Task: estimate the PBE+D3(BJ) result for BiAsSb6Se12 (space group Pm, #6) (+0.5% equibiaxial strain in (001)).
Answer: a-axis length 6.996 angstrom, length of lattice vector b 4.025 angstrom, c-axis lattice parameter 18.72 angstrom, D_calc 6.231 g/cm³, mean nearest-neighbor separation 2.793 angstrom and shortest Bi–neighbor distance in the first coordination shell 2.897 angstrom

Task: estimate the revPBE result for TiW (space group Cmmm, #65) (-1% equibiaxial strain in (001)).
Answer: cell volume per atom 16.3 Å^3/atom